Computed values

* Ir5 Ni1 (space group P4/mmm, No. 123): SevenNet-0 (machine-learned potential) lowest optical phonon at the zone centre (negative if imaginary) 45.26 cm⁻¹
* Co2 Ga1 Sc3 (space group P4/mmm, No. 123), [001] axis strained uniaxially by -2.4%: DFT-r2SCAN (remark: without LO-TO splitting) top optical phonon 288 cm-1
* Al5 As4 In1 P2 (space group P3m1, No. 156): DFT-PBEsol elastic constant C13 37.80 GPa, elastic constant C33 148.8 GPa, elastic constant C44 30.47 GPa, Poisson's ratio (Hill average) 0.281, Vickers hardness (empirical estimate) 5.670 GPa, longitudinal speed of sound in a polycrystal 5.770 km/s
* Ba1 Cu2 Mg2 (space group I4/mmm, No. 139), at the lattice parameters of CaMg2Cu2: DFT-r2SCAN lowest optical phonon at the zone centre (negative if imaginary) 114.7 cm⁻¹
* Sc2GeSb2Te7 (space group P-3m1), +2% biaxial strain in the (0001) plane, other dimensions held: r2SCAN+rVV10 mean distance to the nearest neighbour 2.971 Å, shortest distance from Te to its first shell of neighbours 2.863 Å, longest distance from Te to its first shell of neighbours 3.175 Å
* Hg1 Mg1 Te2 (space group Pmn21, No. 31): DFT-PBEsol calculated smallest direct gap 0.510 eV
* Co3 Ga1 Sc2 (space group R-3m, No. 166): DFT-r2SCAN lattice constant a 5.005 Å, lattice constant c 11.50 Å, density 6.720 g/cm³, mean distance to the nearest neighbour 2.532 Å, shortest distance from Ga to its first shell of neighbours 2.400 Å, longest distance from Ga to its first shell of neighbours 2.400 Å
* Zr2SnS2Se4 (space group P3m1), on the lattice of Zr2TiS2Se4: GW (G0W0@HSE06) calculated band gap 0.89 eV
* vanadium disilicide (space group Cmcm, No. 63), at the lattice parameters of TiSi2: DFT-r2SCAN lowest optical phonon at the zone centre (negative if imaginary) 130.1 cm⁻¹
* Sb4 Si3 (space group Fd-3m, No. 227): DFT-PBEsol volume 25.6 Å³/atom
* Mo2SnS6 (space group P-3m1), on the lattice of Hf2SnS6: r2SCAN+rVV10 density of states within about 0.2 eV of the Fermi level 0.462 states/eV per atom, spin polarisation near the Fermi level 99.99 %, largest spin moment on one atom 1.722 μB
* Cu1 In1 Mg1 Pt1 (space group F-43m, No. 216): DFT-r2SCAN lowest optical phonon at the zone centre (negative if imaginary) 86.17 cm⁻¹